Crystal & Symmetry & Method & N K-edge linear dichroism [Mb] & Energy of the first N K-edge peak below the conduction band minimum (BSE) [eV] \\
\hline
Li$_{5}$NCl$_{2}$ & R-3m & BSE on r2SCAN & 3.92 & 0.4 \\
CdCN2 & R-3m & BSE on r2SCAN & 3.28 & 0.9 \\
GaAlN2 & Pna21 & BSE on r2SCAN & 2.22 & -1.2 \\
Sc$_{2}$(CN$_{2}$)$_{3}$ & R-3c & BSE on r2SCAN & 3.02 & 0.6 \\
Si2(CN2)N2 & Pba2 & BSE on r2SCAN & 5.85 & 3.3 \\
Mg3N2 & Ia-3 & BSE on r2SCAN & 0.00 & -1.0 \\
ZrNF & P2$_{1}$/c & BSE on r2SCAN & 0.93 & 0.3 \\
FeOCl-type TiNBr & - & BSE on r2SCAN & 2.69 & -0.5 \\
hafnium zirconium nitride Hf$_{2}$ZrN$_{4}$ & Cmcm & BSE on r2SCAN & 0.73 & -3.7 \\
La$_{3}$SbN$_{2}$ & Pmmn & BSE on r2SCAN & 1.18 & -4.0 \\
KTl(CN)4 & I41/a & BSE on r2SCAN & 0.52 & 4.5 \\
Zn3MoN4 & Pmn21 & BSE on r2SCAN & 1.34 & 1.0 \\
CuC$_{2}$NH$_{5}$I & P-1 & BSE on r2SCAN & 6.84 & 1.6 \\
In3AlN4 & Cm & BSE on r2SCAN & 2.96 & -2.1 \\
baddeleyite-type TaON & - & BSE on r2SCAN & 1.29 & -1.0 \\
ZnAlON & Pca2$_{1}$ & BSE on r2SCAN & 1.06 & -3.1 \\
ZnAl$_{2}$GeN$_{4}$ & I-42m & BSE on r2SCAN & 0.73 & -1.0 \\
NOCl & P2$_{1}$/m & BSE on r2SCAN & 23.77 & 3.7 \\